| compound | space group | case | theory | remark | result |
|---|---|---|---|---|---|
| Ag$_2$Ba | P6/mmm | - | PET-MAD-S 1.6 (machine-learned potential) | - | arithmetic mean of the Voigt and Reuss shear moduli 16.18 GPa; Hill-averaged Young's modulus 43.06 GPa; single-crystal elastic constant C11 74.83 GPa; single-crystal elastic constant C12 44.01 GPa; single-crystal elastic constant C13 28.35 GPa; single-crystal elastic constant C33 48.22 GPa |
| PdRhBaSb$_2$ | - | thin (100)-oriented layer, ~9 Å thick, indexed on the ordered crystal's axes, outermost Rh replaced by Co | r²SCAN | doubtful | work function Φ 3.75 eV |
| MgBaAsH | P4/nmm | neutral interstitial H (H$_{\mathrm{i}}$), 32-atom supercell | HSE06 | doubtful | calculated widest band gap in the vicinity of the Fermi level 0.792 eV |
| CoPtPdNi | I-4m2 | neutral Ni-on-Pt antisite, 32-atom cell | PBEsol | - | mean outward relaxation of the nearest neighbours around the defect -0.042 Å; greatest distance moved by any host atom 0.051 Å |
| SnPdY | P31m | neutral Sn antisite on the Pd site (Sn$_{\mathrm{Pd}}$) (next to 3 Sn and 6 Y), 27-atom supercell | r²SCAN | - | N(E) within ~0.4 eV of E$_F$ 0.376 states/eV per atom |
| TaCu$_2$LiSe$_4$ | P$\bar{4}$2m | As substituting for Se (As$_{\mathrm{Se}}$), site fraction 1/16 | PBEsol | - | substitutional energy 1.99 eV |
| ZnAgCr$_4$Te$_4$Se$_4$ | Imm2 | - | PBEsol | - | magnetic moment per atom 0.80 μB per atom |
| ordered BaZn$_2$Si$_{0.5}$Ge$_{1.5}$O$_7$ | Pm | - | PBEsol | - | ΔE$_{mix}$ vs. Cmcm BaZn$_2$Si$_2$O$_7$ and Cmcm BaZn$_2$Ge$_2$O$_7$ 1.195 meV per atom |
| Ti$_2$HfC$_3$ | I4/mmm | - | r²SCAN | - | atomic volume 11.0 A^3/atom |
| zirconium tungstate | C2/m | - | GW (G0W0@r2SCAN) | - | median ħω of optical transitions 8.855 eV |
| Ga$_6$PAs$_2$Sb$_3$ | P1 | Te substituting for Sb (Te$_{\mathrm{Sb}}$) (site 3 of 3), site fraction 1/6 | PBEsol | doubtful | substitutional energy -0.04 eV |
| AgBaF$_5$ | P$\bar{1}$ | - | PBEsol | doubtful | m$_h$* (harmonic average over directions) 5.269 m_e |
| Mg2C | Fm-3m | Ge substituting for Mg, 1 in 32 | HSE06 | - | calculated energy gap between occupied and unoccupied states 0.000 eV |
| (100) Zn$_8$PdCa$_3$ surface | C2/m | film thickness 13.1 Å | optB88-vdW | doubtful: it includes the strain energy of another functional's geometry | surface formation energy 1.24 J/m² |
| UO3 | P212121 | (100) surface, 10.4 Å film | r²SCAN | - | EA 5.26 eV |
| GaHg$_2$CuTe$_4$ | I$\bar{4}$ | neutral interstitial Cu (Cu$_{\mathrm{i}}$), 32-atom supercell | r²SCAN | - | greatest distance moved by any host atom 0.407 Å |